Crystal & System & Method & Remark & Result \\
\hline
gaseous ZrF4(NHMe2)⁻ & doublet, anion of: (dimethylamine)tetrafluorozirconium & ωB97X-D3(BJ) & the ion is at best metastable & min. Zr-F distance (centre to ligand) 1.989 angstrom; longest centre–ligand distance r$_{max}$(Zr–F) 2.050 angstrom; zirconium–nitrogen distance 2.479 angstrom; smallest angle between two Zr–F bonds at the same Zr atom 94 °; max. bond angle F-Zr-F 160 °; smallest angle subtended at zirconium by its fluorine and nitrogen neighbours 71 ° \\
gaseous ZrF4(NCMe)⁻ & doublet, anion of: (acetonitrile)tetrafluorozirconium & ωB97X-D3(BJ) & - & min. Zr-F distance (centre to ligand) 1.954 angstrom; longest centre–ligand distance r$_{max}$(Zr–F) 1.982 angstrom; zirconium–nitrogen distance 2.171 angstrom; smallest angle between two Zr–F bonds at the same Zr atom 89 °; max. bond angle F-Zr-F 127 °; smallest angle subtended at zirconium by its fluorine and nitrogen neighbours 87 ° \\
gaseous ZrF4(SMe2)⁺ & doublet, in loosely held pieces, cation of: (dimethyl sulfide)tetrafluorozirconium & ωB97X-D3(BJ) & - & closest Zr-F distance 1.885 angstrom; zirconium–sulfur distance 4.620 angstrom \\